Relaxed structures from a DFT study of Bi substituting for Al at the Σ9 (221)[1-10] symmetric tilt grain boundary in fcc Al; one Bi atom per 0.48 nm² of boundary, pulled along its normal at 0 K with the lateral lattice held, 80-site bicrystal 5.6 Å across at its narrowest with boundaries 14 Å apart

They can include metastable forms, forms that only their symmetry keeps from distorting, and reference structures, such as a clean host or a free molecule. Many lattices were held, and may come from another functional. Learned potentials proposed many of the starting structures, and made any amorphous part.

A periodic cell (78 Al and 2 Bi atoms), relaxed in PBEsol with the lattice held, which leaves a tensile stress of 3.0 GPa along z:
80
Lattice="5.6798 0 0 2.8399 8.5197 0 0 0 29.2708" pbc="T T T"
Al 2.153 3.832 0.685
Al 4.992 4.489 0.686
Bi 7.832 6.889 0.709
Al 4.993 7.284 0.664
Al 2.152 1.202 2.096
Al 4.992 1.215 2.096
Al 3.596 3.517 2.963
Al 6.393 3.517 2.962
Al 4.994 5.98 3.285
Al 2.157 5.9 3.539
Al 3.575 8.272 4.13
Al 6.415 8.272 4.129
Al 2.156 2.098 4.95
Al 4.994 2.099 4.97
Al 3.585 4.502 5.607
Al 6.405 4.501 5.608
Al 4.996 6.851 6.232
Al 7.835 6.858 6.261
Al 0.739 0.677 6.956
Al 3.573 0.678 6.956
Al 2.158 3.081 7.656
Al 4.998 3.072 7.667
Al 3.58 5.438 8.351
Al 6.415 5.438 8.352
Al 4.998 7.778 9.01
Al 7.838 7.797 9.02
Al 0.743 1.661 9.682
Al 3.575 1.661 9.684
Al 2.16 4.039 10.438
Al 4.998 4.024 10.439
Al 3.568 6.372 11.161
Al 6.43 6.372 11.163
Al 2.161 0.2 11.722
Al 5 0.265 11.714
Al 3.545 2.609 12.47
Al 6.454 2.609 12.467
Al 5.005 4.901 13.219
Al 0.76 0.267 14.13
Al 3.567 0.261 14.132
Bi 2.175 6.042 14.12
Al 3.593 3.396 15.228
Al 6.416 3.398 15.23
Al 2.164 1.207 16.297
Al 5.003 1.197 16.29
Al 6.407 7.29 16.749
Al 3.598 7.291 16.752
Al 5.003 4.92 17.306
Al 2.163 4.907 17.355
Al 3.586 2.618 18.246
Al 6.418 2.617 18.246
Al 2.162 0.188 18.907
Al 5.002 0.181 18.903
Al 3.584 6.33 19.511
Al 6.42 6.33 19.511
Al 5.001 4.016 20.249
Al 2.162 4.015 20.26
Al 0.74 1.622 20.949
Al 3.581 1.621 20.947
Al 4.999 7.756 21.618
Al 7.84 7.765 21.618
Al 3.579 5.419 22.312
Al 6.418 5.419 22.312
Al 2.159 3.047 22.997
Al 4.998 3.04 22.979
Al 0.74 0.652 23.685
Al 3.575 0.652 23.686
Al 4.997 6.837 24.429
Al 7.836 6.841 24.395
Al 3.587 4.478 25.039
Al 6.407 4.478 25.038
Al 2.156 2.071 25.703
Al 4.996 2.07 25.679
Al 3.576 8.253 26.539
Al 6.415 8.253 26.539
Al 2.154 5.88 27.122
Al 4.994 5.948 27.342
Al 3.597 3.497 27.681
Al 6.391 3.497 27.679
Al 2.155 1.205 28.558
Al 4.994 1.206 28.562

A periodic cell (78 Al and 2 Bi atoms), relaxed in PBEsol with the lattice held, which leaves a tensile stress of 5.3 GPa along z:
80
Lattice="5.6798 0 0 2.8399 8.5197 0 0 0 30.0992" pbc="T T T"
Al 2.156 3.698 0.697
Al 4.996 4.394 0.699
Bi 7.833 6.782 0.732
Al 4.993 7.212 0.689
Al 2.158 1.126 2.144
Al 4.997 1.148 2.149
Al 3.593 3.478 3.041
Al 6.402 3.476 3.04
Al 4.999 5.96 3.343
Al 2.16 5.881 3.642
Al 3.581 8.251 4.267
Al 6.418 8.252 4.266
Al 2.161 2.079 5.085
Al 4.999 2.077 5.1
Al 3.59 4.483 5.746
Al 6.408 4.483 5.745
Al 5 6.838 6.411
Al 7.84 6.843 6.43
Al 0.742 0.668 7.157
Al 3.578 0.668 7.157
Al 2.161 3.065 7.849
Al 5.001 3.059 7.866
Al 3.582 5.435 8.558
Al 6.418 5.436 8.557
Al 5.001 7.778 9.273
Al 7.841 7.797 9.271
Al 0.747 1.657 9.954
Al 3.575 1.657 9.955
Al 2.161 4.049 10.678
Al 4.999 4.033 10.688
Al 3.567 6.381 11.448
Al 6.432 6.38 11.449
Al 2.161 0.211 12.079
Al 4.999 0.271 12.06
Al 3.547 2.654 12.764
Al 6.453 2.655 12.763
Al 5 4.939 13.537
Bi 2.162 6.168 14.522
Al 0.754 0.435 14.554
Al 3.567 0.432 14.556
Al 3.583 3.429 15.589
Al 6.417 3.429 15.587
Al 2.159 1.26 16.808
Al 4.999 1.256 16.803
Al 6.409 7.328 17.248
Al 3.591 7.329 17.256
Al 2.16 4.913 17.802
Al 5 4.923 17.766
Al 3.583 2.653 18.807
Al 6.415 2.653 18.808
Al 2.159 0.203 19.463
Al 4.998 0.198 19.46
Al 3.58 6.324 20.05
Al 6.416 6.325 20.05
Al 2.16 4.025 20.877
Al 4.999 4.022 20.87
Al 0.741 1.622 21.56
Al 3.579 1.621 21.559
Al 4.998 7.744 22.218
Al 7.839 7.752 22.224
Al 3.579 5.416 22.968
Al 6.418 5.416 22.969
Al 5 3.028 23.646
Al 2.159 3.037 23.669
Al 0.742 0.635 24.344
Al 3.577 0.636 24.345
Al 4.998 6.821 25.127
Al 7.838 6.826 25.093
Al 3.591 4.458 25.76
Al 6.408 4.456 25.757
Al 2.16 2.044 26.427
Al 4.998 2.045 26.404
Al 3.577 8.23 27.273
Al 6.417 8.229 27.272
Al 2.156 5.857 27.878
Al 4.996 5.927 28.152
Al 3.594 3.453 28.458
Al 6.399 3.453 28.455
Al 2.157 1.125 29.367
Al 4.996 1.136 29.378

A periodic cell (78 Al and 2 Bi atoms), relaxed in PBEsol with the lattice held, which leaves a tensile stress of 6.6 GPa along z:
80
Lattice="5.6798 0 0 2.8399 8.5197 0 0 0 30.9276" pbc="T T T"
Al 2.156 3.579 0.712
Al 4.997 4.278 0.709
Al 4.997 7.122 0.72
Bi 7.837 6.676 0.774
Al 2.158 1.045 2.204
Al 4.998 1.087 2.22
Al 3.587 3.435 3.124
Al 6.41 3.434 3.124
Al 4.999 5.938 3.395
Al 2.16 5.854 3.758
Al 3.585 8.228 4.404
Al 6.418 8.228 4.399
Al 2.162 2.06 5.23
Al 5.001 2.058 5.237
Al 3.593 4.468 5.89
Al 6.409 4.467 5.892
Al 5.002 6.834 6.584
Al 7.842 6.838 6.596
Al 0.745 0.667 7.36
Al 3.579 0.667 7.362
Al 2.164 3.068 8.044
Al 5.004 3.063 8.061
Al 3.585 5.453 8.757
Al 6.422 5.454 8.758
Al 5.003 7.798 9.532
Al 7.844 7.82 9.525
Al 0.749 1.681 10.216
Al 3.578 1.682 10.218
Al 2.164 4.089 10.918
Al 5.003 4.073 10.935
Al 3.571 6.427 11.732
Al 6.437 6.425 11.736
Al 2.164 0.26 12.424
Al 5.003 0.311 12.404
Al 3.555 2.71 13.057
Al 6.453 2.712 13.055
Al 5.002 5.005 13.833
Bi 2.162 6.325 14.872
Al 0.759 0.6 14.982
Al 3.571 0.598 14.985
Al 3.586 3.508 15.904
Al 6.424 3.509 15.902
Al 2.164 1.381 17.311
Al 5.004 1.382 17.305
Al 3.588 7.412 17.745
Al 6.418 7.412 17.736
Al 2.164 4.931 18.139
Al 5.004 4.944 18.14
Al 3.586 2.745 19.392
Al 6.421 2.745 19.393
Al 2.163 0.25 20
Al 5.002 0.246 19.994
Al 3.582 6.31 20.517
Al 6.419 6.31 20.512
Al 2.162 4.06 21.545
Al 5.002 4.056 21.543
Al 0.745 1.623 22.17
Al 3.58 1.624 22.169
Al 5.001 7.71 22.764
Al 7.841 7.714 22.771
Al 3.581 5.422 23.68
Al 6.42 5.423 23.683
Al 5.001 3 24.331
Al 2.16 3.01 24.356
Al 0.742 0.583 24.975
Al 3.578 0.584 24.973
Al 7.84 6.802 25.845
Al 5 6.796 25.878
Al 3.592 4.406 26.502
Al 6.408 4.404 26.5
Al 2.16 1.972 27.144
Al 4.998 1.969 27.122
Al 3.578 8.177 28.061
Al 6.419 8.176 28.063
Al 2.157 5.787 28.664
Al 4.998 5.865 28.995
Al 3.59 3.363 29.24
Al 6.405 3.362 29.238
Al 2.156 1.029 30.208
Al 4.997 1.047 30.227

A periodic cell (78 Al and 2 Bi atoms), relaxed in PBEsol with the lattice held, which leaves a tensile stress of 7.5 GPa along z:
80
Lattice="5.6798 0 0 2.8399 8.5197 0 0 0 31.7561" pbc="T T T"
Al 4.996 3.931 0.642
Al 2.155 3.357 0.675
Bi 2.159 6.466 0.727
Al 4.999 6.871 1.103
Al 2.155 0.966 2.327
Al 4.996 1.052 2.337
Al 3.575 3.427 3.185
Al 6.415 3.427 3.185
Al 4.995 5.874 3.796
Al 2.155 5.865 3.86
Al 3.574 8.246 4.571
Al 6.42 8.247 4.566
Al 2.158 2.093 5.371
Al 4.998 2.095 5.376
Al 3.576 4.489 6.069
Al 6.413 4.488 6.071
Al 4.995 6.876 6.78
Al 7.835 6.879 6.794
Al 0.74 0.722 7.555
Al 3.571 0.722 7.554
Al 2.157 3.113 8.273
Al 4.997 3.114 8.271
Al 3.577 5.514 8.969
Al 6.412 5.514 8.971
Al 7.835 7.9 9.748
Al 4.994 7.88 9.765
Al 0.736 1.754 10.48
Al 3.572 1.756 10.484
Al 2.154 4.173 11.17
Al 4.994 4.156 11.192
Al 3.564 6.533 11.975
Al 6.427 6.531 11.978
Al 4.997 0.405 12.74
Al 2.16 0.36 12.759
Al 3.554 2.81 13.361
Al 6.445 2.806 13.361
Al 5.006 5.135 14.102
Bi 2.203 6.532 15.125
Al 0.769 0.806 15.434
Al 3.578 0.807 15.435
Al 3.587 3.694 16.21
Al 6.427 3.696 16.207
Al 2.168 1.641 17.811
Al 5.009 1.643 17.8
Al 3.592 7.596 18.155
Al 6.429 7.596 18.159
Al 2.168 5.032 18.458
Al 5.009 5.04 18.467
Al 3.589 2.944 20.005
Al 6.426 2.945 20.006
Al 2.168 0.349 20.469
Al 5.01 0.347 20.462
Al 3.587 6.285 20.853
Al 6.426 6.284 20.855
Al 2.165 4.157 22.28
Al 5.004 4.157 22.272
Al 0.746 1.624 22.728
Al 3.582 1.624 22.727
Al 5.005 7.599 23.15
Al 7.844 7.595 23.15
Al 3.584 5.442 24.492
Al 6.422 5.443 24.493
Al 2.162 2.918 25.021
Al 5.002 2.901 24.992
Al 0.743 0.39 25.447
Al 3.578 0.39 25.446
Al 7.84 6.732 26.717
Al 4.999 6.721 26.758
Al 3.594 4.232 27.236
Al 6.406 4.231 27.233
Al 2.159 1.71 27.75
Al 4.999 1.713 27.738
Al 3.578 8.021 28.985
Al 6.418 8.02 28.985
Al 2.155 5.55 29.445
Al 3.58 3.072 29.954
Al 6.416 3.072 29.953
Al 4.996 5.682 30.009
Al 2.159 0.73 31.189
Al 4.999 0.875 31.196

A periodic cell (78 Al and 2 Bi atoms), relaxed in PBEsol with the lattice held, which leaves a tensile stress of 8.1 GPa along z:
80
Lattice="5.6798 0 0 2.8399 8.5197 0 0 0 32.1702" pbc="T T T"
Al 4.996 3.816 0.643
Al 2.155 3.289 0.678
Bi 2.161 6.42 0.715
Al 5.002 6.786 1.204
Al 2.151 0.919 2.373
Al 4.992 1.012 2.386
Al 3.571 3.397 3.226
Al 6.415 3.397 3.225
Al 2.153 5.833 3.93
Al 4.992 5.835 3.901
Al 3.57 8.223 4.646
Al 6.418 8.223 4.643
Al 2.155 2.076 5.446
Al 4.995 2.077 5.449
Al 3.574 4.468 6.163
Al 6.412 4.467 6.165
Al 4.993 6.862 6.877
Al 7.833 6.866 6.886
Al 0.736 0.712 7.655
Al 3.569 0.713 7.656
Al 2.152 3.103 8.382
Al 4.993 3.105 8.38
Al 3.571 5.51 9.079
Al 6.408 5.51 9.084
Al 4.99 7.88 9.886
Al 7.831 7.9 9.871
Al 0.734 1.758 10.61
Al 3.569 1.761 10.613
Al 2.15 4.18 11.307
Al 4.99 4.163 11.326
Al 3.56 6.547 12.118
Al 6.42 6.545 12.121
Al 2.156 0.382 12.907
Al 4.993 0.422 12.892
Al 3.554 2.827 13.525
Al 6.442 2.82 13.528
Al 5.009 5.157 14.262
Bi 2.214 6.596 15.257
Al 0.773 0.866 15.659
Al 3.582 0.872 15.657
Al 3.588 3.756 16.406
Al 6.429 3.756 16.402
Al 5.011 1.712 18.05
Al 2.17 1.705 18.061
Al 3.59 7.649 18.421
Al 6.431 7.65 18.433
Al 2.169 5.069 18.682
Al 5.01 5.068 18.693
Al 3.59 3.003 20.295
Al 6.428 3.003 20.295
Al 2.169 0.392 20.738
Al 5.01 0.392 20.735
Al 3.588 6.293 21.099
Al 6.428 6.289 21.103
Al 2.168 4.192 22.612
Al 5.006 4.193 22.598
Al 0.748 1.64 23.026
Al 3.586 1.637 23.026
Al 5.007 7.587 23.407
Al 7.846 7.58 23.408
Al 3.586 5.462 24.851
Al 6.424 5.464 24.85
Al 5.004 2.892 25.323
Al 2.164 2.912 25.354
Al 0.745 0.356 25.736
Al 3.581 0.356 25.735
Al 5.001 6.717 27.14
Al 7.841 6.728 27.107
Al 3.596 4.201 27.592
Al 6.409 4.201 27.59
Al 2.16 1.662 28.081
Al 5 1.665 28.075
Al 3.581 7.998 29.394
Al 6.417 7.997 29.395
Al 2.156 5.51 29.829
Al 3.578 3.02 30.328
Al 6.418 3.021 30.325
Al 4.997 5.668 30.518
Al 2.159 0.639 31.643
Al 5 0.842 31.63

A periodic cell (78 Al and 2 Bi atoms), relaxed in PBEsol with the lattice held, which leaves a tensile stress of 8.3 GPa along z:
80
Lattice="5.6798 0 0 2.8399 8.5197 0 0 0 32.3774" pbc="T T T"
Al 4.998 3.77 0.64
Al 2.157 3.251 0.676
Bi 2.163 6.394 0.701
Al 5.004 6.745 1.255
Al 2.152 0.896 2.39
Al 4.993 1 2.404
Al 3.571 3.388 3.239
Al 6.417 3.389 3.239
Al 2.152 5.821 3.969
Al 4.99 5.819 3.96
Al 3.568 8.217 4.677
Al 6.417 8.218 4.672
Al 2.154 2.074 5.477
Al 4.992 2.076 5.479
Al 3.569 4.462 6.214
Al 6.409 4.461 6.213
Al 4.989 6.862 6.922
Al 7.829 6.867 6.931
Al 0.732 0.716 7.699
Al 3.564 0.716 7.698
Al 2.148 3.103 8.444
Al 4.988 3.106 8.436
Al 3.566 5.514 9.133
Al 6.401 5.513 9.137
Al 4.985 7.887 9.939
Al 7.825 7.905 9.924
Al 0.725 1.763 10.673
Al 3.563 1.767 10.678
Al 2.14 4.186 11.372
Al 4.982 4.17 11.396
Al 3.553 6.558 12.179
Al 6.41 6.555 12.185
Al 2.152 0.396 12.969
Al 4.988 0.432 12.966
Al 3.55 2.84 13.606
Al 6.438 2.824 13.619
Al 5.013 5.17 14.342
Bi 2.257 6.62 15.31
Al 0.785 0.882 15.775
Al 3.595 0.915 15.762
Al 3.591 3.789 16.515
Al 6.432 3.778 16.505
Al 2.178 1.721 18.187
Al 5.018 1.731 18.175
Al 3.597 7.665 18.564
Al 6.439 7.666 18.592
Al 2.174 5.081 18.808
Al 5.016 5.075 18.819
Al 3.596 3.019 20.438
Al 6.435 3.017 20.436
Al 2.176 0.407 20.882
Al 5.019 0.409 20.881
Al 3.593 6.292 21.235
Al 6.434 6.294 21.248
Al 2.172 4.197 22.772
Al 5.011 4.199 22.756
Al 0.753 1.642 23.182
Al 3.592 1.641 23.182
Al 5.013 7.583 23.551
Al 7.853 7.577 23.553
Al 3.591 5.465 25.02
Al 6.429 5.466 25.021
Al 2.17 2.909 25.521
Al 5.01 2.888 25.489
Al 0.749 0.347 25.897
Al 3.585 0.345 25.891
Al 5.003 6.71 27.318
Al 7.843 6.722 27.29
Al 3.599 4.187 27.767
Al 6.412 4.189 27.768
Al 5.003 1.647 28.248
Al 2.164 1.644 28.253
Al 3.584 7.984 29.586
Al 6.419 7.984 29.587
Al 2.159 5.493 30.019
Al 3.581 2.998 30.515
Al 6.423 2.995 30.515
Al 5.001 5.662 30.756
Al 5.001 0.819 31.839
Al 2.161 0.588 31.86

A periodic cell (78 Al and 2 Bi atoms), relaxed in RPBE with the lattice held, which leaves a compressive stress of 1.6 GPa along z:
80
Lattice="5.7459 0 0 2.8729 8.6188 0 0 0 27.9353" pbc="T T T"
Bi 2.88 7.408 0.638
Al 4.366 4.874 0.713
Al 7.107 4.883 0.717
Al 5.75 7.458 1.209
Al 1.437 1.498 1.847
Al 4.293 1.495 1.846
Al 2.864 3.75 2.718
Al 5.739 3.741 2.769
Al 4.293 6.162 3.334
Al 7.183 6.162 3.332
Al 5.739 8.592 3.848
Al 8.61 8.601 3.864
Al 1.435 2.335 4.679
Al 4.293 2.336 4.684
Al 2.863 4.76 5.353
Al 5.737 4.777 5.35
Al 4.301 7.178 5.959
Al 7.17 7.182 5.951
Al 2.86 0.94 6.628
Al 5.739 0.937 6.622
Al 1.423 3.368 7.345
Al 4.302 3.365 7.34
Al 2.865 5.742 8.016
Al 5.734 5.746 8.009
Al 4.298 8.146 8.618
Al 7.171 8.163 8.615
Al 2.869 1.969 9.284
Al 5.727 1.969 9.288
Al 4.297 4.331 10.12
Al 7.172 4.323 10.104
Al 2.851 6.761 10.636
Al 5.74 6.761 10.634
Al 1.422 0.564 11.199
Al 4.296 0.554 11.249
Al 2.875 2.811 12.121
Al 5.731 2.806 12.12
Al 4.283 5.466 12.759
Bi 7.153 5.514 13.332
Al 2.919 8.04 13.251
Al 5.661 8.049 13.253
Al 4.316 3.253 14.547
Al 1.447 2.965 14.609
Al 2.929 0.884 15.436
Al 5.712 0.885 15.434
Al 4.314 7.029 15.691
Al 7.189 7.115 15.945
Al 2.873 4.717 16.508
Al 5.759 4.715 16.51
Al 4.317 2.379 17.34
Al 1.447 2.356 17.351
Al 2.897 8.542 17.983
Al 5.736 8.539 17.986
Al 4.316 6.179 18.55
Al 7.188 6.178 18.597
Al 2.878 3.829 19.277
Al 5.751 3.828 19.272
Al 1.442 1.414 19.974
Al 4.312 1.41 19.957
Al 2.879 7.64 20.625
Al 5.749 7.637 20.641
Al 4.314 5.284 21.262
Al 7.184 5.28 21.279
Al 2.877 2.892 21.946
Al 5.748 2.888 21.93
Al 1.439 0.474 22.632
Al 4.312 0.474 22.627
Al 2.875 6.743 23.306
Al 5.748 6.742 23.354
Al 4.328 4.382 23.917
Al 7.167 4.378 23.921
Al 2.875 1.924 24.563
Al 5.745 1.946 24.552
Al 4.303 8.205 25.394
Al 7.189 8.204 25.394
Al 2.873 5.807 25.959
Al 5.746 5.892 26.212
Al 1.481 3.417 26.472
Al 4.265 3.418 26.465
Al 5.741 1.338 27.294
Al 2.869 1.05 27.356

A periodic cell (78 Al and 2 Bi atoms), relaxed in RPBE with the lattice held, which leaves a tensile stress of 1.0 GPa along z:
80
Lattice="5.7459 0 0 2.8729 8.6188 0 0 0 28.7734" pbc="T T T"
Bi 2.836 7.331 0.552
Al 4.35 4.78 0.776
Al 7.104 4.761 0.778
Al 5.713 7.417 1.3
Al 1.426 1.432 1.912
Al 4.293 1.433 1.912
Al 2.858 3.695 2.847
Al 5.726 3.703 2.898
Al 4.273 6.14 3.444
Al 7.177 6.139 3.441
Al 5.727 8.568 3.979
Al 8.597 8.575 3.99
Al 1.421 2.31 4.847
Al 4.283 2.31 4.856
Al 2.849 4.749 5.522
Al 5.724 4.77 5.513
Al 4.289 7.17 6.144
Al 7.157 7.173 6.134
Al 2.845 0.931 6.843
Al 5.728 0.927 6.832
Al 4.29 3.369 7.544
Al 1.408 3.373 7.553
Al 5.72 5.748 8.242
Al 2.852 5.746 8.252
Al 4.284 8.147 8.873
Al 7.159 8.17 8.864
Al 2.852 1.991 9.531
Al 5.714 1.99 9.538
Al 7.16 4.344 10.395
Al 4.285 4.351 10.407
Al 2.831 6.781 10.945
Al 5.734 6.78 10.942
Al 1.408 0.597 11.489
Al 4.275 0.606 11.538
Al 2.858 2.87 12.474
Al 5.724 2.866 12.474
Al 4.3 5.504 13.087
Al 5.643 8.14 13.61
Al 2.887 8.165 13.61
Bi 7.178 5.59 13.835
Al 1.459 2.938 15.029
Al 4.328 3.247 14.972
Al 2.946 0.841 15.93
Al 5.737 0.846 15.945
Al 4.336 6.988 16.118
Al 7.213 7.081 16.517
Al 2.896 4.682 17.026
Al 5.769 4.681 17.026
Al 1.465 2.344 17.877
Al 4.33 2.351 17.878
Al 2.913 8.536 18.557
Al 5.747 8.531 18.553
Al 4.33 6.161 19.113
Al 7.201 6.163 19.185
Al 2.891 3.819 19.87
Al 5.765 3.815 19.863
Al 1.455 1.417 20.579
Al 4.323 1.408 20.561
Al 2.889 7.642 21.243
Al 5.758 7.639 21.266
Al 4.325 5.283 21.894
Al 7.193 5.281 21.917
Al 2.886 2.895 22.599
Al 5.754 2.887 22.581
Al 1.444 0.488 23.298
Al 4.319 0.485 23.291
Al 2.881 6.759 23.975
Al 5.753 6.761 24.047
Al 4.337 4.391 24.606
Al 7.17 4.386 24.605
Al 2.882 1.952 25.282
Al 5.749 1.959 25.284
Al 4.313 8.241 26.136
Al 7.185 8.24 26.131
Al 2.874 5.841 26.643
Al 5.744 5.933 27.043
Al 1.479 3.458 27.219
Al 4.27 3.46 27.226
Al 5.746 1.365 28.131
Al 2.87 1.055 28.187

A periodic cell (78 Al and 2 Bi atoms), relaxed in RPBE with the lattice held, which leaves a tensile stress of 2.7 GPa along z:
80
Lattice="5.7459 0 0 2.8729 8.6188 0 0 0 29.6114" pbc="T T T"
Al 3.51 3.812 0.649
Al 6.384 4.522 0.652
Bi 3.514 6.922 0.669
Al 6.388 7.36 0.698
Al 3.514 1.287 2.109
Al 0.641 1.38 2.121
Al 2.068 3.724 2.996
Al 4.96 3.727 2.994
Al 6.389 6.208 3.359
Al 3.515 6.16 3.609
Al 4.949 8.557 4.19
Al 7.827 8.557 4.196
Al 3.517 2.327 5.017
Al 6.385 2.328 5.025
Al 2.063 4.77 5.673
Al 4.965 4.773 5.679
Al 6.388 7.155 6.317
Al 3.519 7.164 6.356
Al 2.081 0.932 7.04
Al 4.953 0.919 7.051
Al 3.519 3.378 7.749
Al 6.39 3.366 7.759
Al 2.079 5.753 8.442
Al 4.956 5.762 8.482
Al 3.535 8.147 9.128
Al 6.378 8.144 9.122
Al 2.085 1.969 9.775
Al 4.954 1.97 9.783
Al 3.518 4.36 10.602
Al 6.395 4.36 10.605
Al 7.829 6.757 11.189
Al 4.955 6.704 11.455
Al 0.656 0.573 11.805
Al 3.511 0.572 11.806
Al 2.084 2.92 12.677
Al 4.957 3.018 12.692
Al 4.957 5.563 14.123
Bi 2.086 5.997 14.128
Al 4.958 8.4 14.149
Al 4.958 0.487 14.151
Al 2.085 3.181 15.519
Al 4.96 3.162 15.542
Al 0.679 0.876 16.435
Al 3.49 0.877 16.432
Al 4.96 7.006 16.756
Al 7.832 7.107 17.015
Al 3.521 4.702 17.579
Al 6.395 4.704 17.577
Al 4.956 2.351 18.428
Al 2.082 2.351 18.453
Al 3.53 8.549 19.113
Al 6.379 8.548 19.109
Al 4.955 6.173 19.718
Al 2.082 6.166 19.756
Al 3.52 3.821 20.465
Al 6.388 3.821 20.459
Al 2.082 1.419 21.188
Al 4.951 1.407 21.168
Al 3.517 7.646 21.862
Al 6.387 7.64 21.868
Al 2.077 5.275 22.55
Al 4.952 5.28 22.543
Al 3.516 2.894 23.244
Al 6.384 2.883 23.224
Al 4.947 0.48 23.946
Al 2.079 0.48 23.952
Al 6.385 6.746 24.694
Al 3.513 6.754 24.656
Al 2.064 4.371 25.299
Al 4.961 4.372 25.304
Al 3.512 1.95 25.984
Al 6.385 1.95 25.958
Al 4.946 8.216 26.834
Al 7.82 8.217 26.832
Al 3.509 5.812 27.397
Al 6.381 5.916 27.66
Al 2.044 3.425 27.976
Al 4.978 3.424 27.98
Al 0.638 1.12 28.891
Al 3.509 1.135 28.87

A periodic cell (78 Al and 2 Bi atoms), relaxed in RPBE with the lattice held, which leaves a tensile stress of 4.8 GPa along z:
80
Lattice="5.7459 0 0 2.8729 8.6188 0 0 0 30.4495" pbc="T T T"
Al 6.384 4.416 0.649
Al 3.509 3.682 0.661
Bi 3.503 6.812 0.671
Al 6.377 7.284 0.731
Al 3.511 1.2 2.16
Al 0.637 1.316 2.172
Al 2.069 3.687 3.068
Al 4.955 3.69 3.066
Al 6.386 6.193 3.433
Al 3.512 6.146 3.7
Al 4.946 8.543 4.331
Al 7.823 8.543 4.338
Al 3.515 2.314 5.154
Al 6.383 2.314 5.158
Al 2.061 4.761 5.813
Al 4.964 4.764 5.817
Al 6.385 7.15 6.505
Al 3.515 7.158 6.536
Al 2.078 0.933 7.251
Al 4.949 0.921 7.263
Al 3.517 3.381 7.95
Al 6.388 3.369 7.96
Al 2.076 5.764 8.676
Al 4.954 5.772 8.707
Al 3.532 8.16 9.4
Al 6.373 8.159 9.397
Al 2.082 1.988 10.056
Al 4.952 1.989 10.058
Al 3.516 4.379 10.871
Al 6.391 4.379 10.88
Al 7.828 6.776 11.506
Al 4.953 6.722 11.8
Al 0.651 0.616 12.145
Al 3.512 0.613 12.148
Al 2.083 2.988 13.038
Al 4.955 3.114 13.059
Al 4.962 5.644 14.518
Bi 2.091 6.112 14.526
Al 4.96 0.623 14.553
Al 4.957 8.511 14.567
Al 4.958 3.248 15.986
Al 2.086 3.251 15.957
Al 0.67 0.929 16.912
Al 3.498 0.928 16.908
Al 4.959 7.037 17.203
Al 7.832 7.137 17.517
Al 3.52 4.734 18.102
Al 6.394 4.735 18.102
Al 2.082 2.38 18.982
Al 4.955 2.383 18.959
Al 6.377 8.572 19.647
Al 3.529 8.575 19.652
Al 2.081 6.183 20.314
Al 4.954 6.191 20.281
Al 3.52 3.834 21.062
Al 6.388 3.833 21.056
Al 2.083 1.429 21.78
Al 4.951 1.416 21.76
Al 3.518 7.648 22.469
Al 6.387 7.644 22.473
Al 2.077 5.278 23.192
Al 4.952 5.282 23.189
Al 3.516 2.891 23.902
Al 6.385 2.878 23.881
Al 2.079 0.474 24.607
Al 4.947 0.473 24.599
Al 3.513 6.742 25.346
Al 6.386 6.735 25.38
Al 2.064 4.35 26.008
Al 4.963 4.353 26.014
Al 3.512 1.924 26.704
Al 6.385 1.928 26.681
Al 4.946 8.19 27.559
Al 7.82 8.192 27.559
Al 3.508 5.786 28.138
Al 6.381 5.893 28.473
Al 2.052 3.378 28.752
Al 4.968 3.379 28.754
Al 0.636 1.055 29.704
Al 3.509 1.053 29.681

A periodic cell (78 Al and 2 Bi atoms), relaxed in RPBE with the lattice held, which leaves a tensile stress of 6.1 GPa along z:
80
Lattice="5.7459 0 0 2.8729 8.6188 0 0 0 31.2875" pbc="T T T"
Al 3.505 3.541 0.68
Al 6.379 4.28 0.661
Bi 3.502 6.69 0.704
Al 6.377 7.188 0.784
Al 3.508 1.093 2.212
Al 0.635 1.257 2.246
Al 2.072 3.644 3.152
Al 4.946 3.647 3.151
Al 6.383 6.171 3.525
Al 3.509 6.127 3.805
Al 4.947 8.528 4.481
Al 7.82 8.526 4.486
Al 3.512 2.301 5.309
Al 6.383 2.296 5.302
Al 2.06 4.751 5.959
Al 4.962 4.752 5.959
Al 3.514 7.148 6.718
Al 6.384 7.142 6.698
Al 2.076 0.93 7.466
Al 4.948 0.92 7.48
Al 3.514 3.383 8.145
Al 6.387 3.373 8.158
Al 2.074 5.775 8.906
Al 4.95 5.781 8.925
Al 3.529 8.172 9.666
Al 6.373 8.17 9.665
Al 2.079 2.008 10.325
Al 4.949 2.005 10.315
Al 3.514 4.397 11.138
Al 6.388 4.396 11.143
Al 7.826 6.796 11.818
Al 4.951 6.751 12.107
Al 0.644 0.662 12.474
Al 3.515 0.658 12.474
Al 2.081 3.05 13.382
Al 4.954 3.215 13.414
Al 4.958 5.738 14.85
Al 4.956 0.765 14.944
Bi 2.087 6.235 14.916
Al 2.082 0.026 14.964
Al 2.086 3.333 16.388
Al 4.957 3.357 16.411
Al 0.659 0.992 17.375
Al 3.504 0.99 17.373
Al 4.955 7.058 17.555
Al 7.829 7.189 18.02
Al 3.519 4.781 18.606
Al 6.389 4.782 18.609
Al 2.081 2.424 19.499
Al 4.953 2.426 19.485
Al 3.53 8.613 20.184
Al 6.375 8.609 20.179
Al 4.952 6.212 20.832
Al 2.079 6.207 20.855
Al 3.516 3.853 21.661
Al 6.388 3.852 21.651
Al 4.948 1.427 22.344
Al 2.08 1.443 22.371
Al 3.515 7.645 23.062
Al 6.386 7.644 23.069
Al 2.075 5.284 23.85
Al 4.951 5.285 23.843
Al 6.383 2.867 24.54
Al 3.516 2.883 24.567
Al 2.075 0.457 25.26
Al 4.946 0.456 25.25
Al 3.512 6.722 26.056
Al 6.385 6.715 26.081
Al 2.062 4.314 26.726
Al 4.962 4.318 26.733
Al 0.638 1.885 27.413
Al 3.51 1.882 27.427
Al 4.947 8.145 28.305
Al 7.817 8.147 28.306
Al 3.507 5.738 28.891
Al 6.381 5.871 29.362
Al 2.058 3.316 29.537
Al 4.959 3.317 29.538
Al 3.507 0.948 30.504
Al 0.632 0.976 30.528
